First-principles data

| compound | case | theory | remark | result |
|---|---|---|---|---|
| amorphous InGaO_x (In/Ga = 1/2) | O atom (bonded to 1 In and 2 Ga at 1.84 to 2.15 Å), defect-free, melt-quenched sample 1 | HSE06 on r2SCAN geometries | such values missed their lab check; a learned potential made the glass | ¹⁷O QCC (C_Q) 5.16 MHz |
| amorphous InGaZnO$_{4}$ generated with a cooling rate of 270 K/ps | Zn atom (bonded to 4 O; 2.83 Å from the defect) at an O vacancy holding one H (charge +1; as H on metal; the missing O was bonded to 2 In and 2 Zn; nearest metals In at 1.9 Å, In at 2.4 Å, Zn at 2.8 Å, Zn at 2.8 Å and Zn at 3.0 Å) | r²SCAN | such values missed their lab check; a learned potential made the glass; the sign means little, as η is near 1 | C_Q(⁶⁷Zn) 8.7 MHz; EFG asymmetry parameter η 0.92 |
| one Nb atom filling a monovacancy 4.4 Å beneath the W(110) surface | - | BEEF-vdW on rescaled rev-vdW-DF2 geometries | the same calculation in rev-vdW-DF2 missed its lab check on pure metals | E$_{sub}$ (Nb replacing W, solid Nb and W as references) -0.37 eV |
| amorphous SiO2 with 4.1 OH per nm² | reaction O-H* + MoO2Br2 → O-MoO2Br* + HBr at a full inhibitor layer of (dimethylamino)trimethylsilane (bound by SiMe3(NMe2) + H* → SiC3H9* + C2H7N; 2.8 per nm²), less one molecule per cell,, 1.45 nm² cell, gas at 10 Pa | transition-state theory on optB88-vdW//r2SCAN+rVV10 | not checked against measurements; one patch of a glass that a learned potential made; the slab has a lower form; with estimated vibrations | lg(r$_{net}$ / s⁻¹) per site, competing pathways excluded, T = 250 °C -1.7; lg(r$_{net}$ / s⁻¹) per site, competing pathways excluded, T = 400 °C -1.5; lg(r$_{net}$ / s⁻¹) per site, competing pathways excluded, T = 550 °C -1.3 |
| otherwise H-covered Ge(001)-2×1 | reaction Ga(CH3)2* + H* → GaCH3* + CH4(g) (elimination from an adsorbed fragment; the group's CH3 leaves with the other site's H) at neighbouring atoms of two dimers in one row (Ge-Ga(CH3)2 and Ge-H), 2.56 nm² cell | transition-state theory on ωB97M-V//r2SCAN+rVV10 | not checked against measurements | log10 of k in 1/s for the activated step at a temperature of 300 °C -4.6; log10 of k in 1/s for the activated step at a temperature of 400 °C -2.0; log10 of k in 1/s for the activated step at a temperature of 500 °C -0.1 |
| [As(C$_{4}$H$_{4}$O$_{6}$)(OH)](aq) | trigonal pyramidal, singlet, ligand bound by 1 alcohol O and 1 carboxyl O, protonated at alcohol O and carboxyl O; ligand, in any protonation state: L-tartrate | B3LYP-D4/C-PCM with no outer waters | - | bond length from As to the ligand's alcohol O 1.828 Å; r(As–O_carboxyl) 1.913 Å; r(As-OH) 1.780 Å |
| gas-phase dissociation Ta(NtBu)(NEt2)2⁻ → Ta(NEt2)2 + NtBu⁻ | - | ωB97M-V//ωB97X-D3(BJ) | not checked against measurements | dissociation energy at 0 K 6.08 eV |
| Si-terminated C54 TiSi2(010) under a thin melt-quenched TiN layer | layer of 44 atoms per nm², mean of 2 samples, cut with its top layer 0.72 Å above the next (Ti) layer, 163 Å² surface cell, with a the shortest axis and c the longest | r²SCAN | a learned potential made the layer; the bare face reconstructs in this cell | average Si-N bonding distance, added atoms to substrate atoms 1.87 Å; average Si-Ti bonding distance, added atoms to substrate atoms 2.75 Å; average Ti-N bonding distance, added atoms to substrate atoms 2.07 Å; mean adsorbate–surface bond length d(Ti–Ti) 3.05 Å |
| (10$\bar{1}$4) surface of NiCl$_{2}$ | ligand transfer Cl* + Zn(C2H5)2 → C2H5* + ZnCl(C2H5), which hands C2H5 to a top Ni atom (originally bonded to 5 Cl), A = 1.44 nm² per surface cell | r2SCAN+rVV10 | its electronic state is in doubt; the saddle may be that of another motion | C-Ni separation at the saddle point (bond formed in the reaction) 1.95 Å; Zn-Cl separation at the saddle point (bond formed in the reaction) 2.11 Å; interatomic Zn-C distance in the activated complex (bond cleaved by the reaction) 5.17 Å; Cl-Ni distance at the transition state, a bond that the reaction breaks, shorter of two 3.63 Å; Cl-Ni distance at the transition state, a bond that the reaction breaks, longer of two 4.48 Å; lower bound on the magnitude of the transition-state imaginary frequency 26 cm^-1 |
| the gas-phase dissociative electron attachment e⁻ + HfCl3(OEt) → HfCl2(OEt)⁻ + Cl | - | r2SCAN-D4//ωB97X-D3(BJ) | not checked against measurements | 0 K thermochemical threshold energy 4.55 eV |
| gas-phase dissociative ionization e⁻ + SiF2(OtBu) → SiF(OtBu)⁺ + F + 2 e⁻ | - | B2GP-PLYP-D3(BJ)//ωB97X-D3(BJ) | not checked against measurements | 0 K thermochemical threshold energy 13.48 eV |
| Al_Si at the (211) twin boundary in C11b MoSi$_{2}$ | A = 0.85 nm² per solute | PBEsol | not checked against measurements | free-surface minus interface segregation energy per solute atom (Rice-Wang, negative = embrittling), with the solute at its as-cleaved surface site 0.60 eV |